Formula & System & Functional & Remark & Thermodynamically stable charge state for all Fermi levels in the In$_{0.5}$Ga$_{0.5}$As gap [e] \\
\hline
near-interface V_As plus H for Al$_2$O$_3$ on As-terminated In$_{0.5}$Ga$_{0.5}$As(001) & 1.1 Å into the In$_{0.5}$Ga$_{0.5}$As from its upper (001) interface with Al$_2$O$_3$, arsenic-terminated (interface 1) & hybrid DFT (HSE06) & one site in one model; shallow levels aren't counted & 2 \\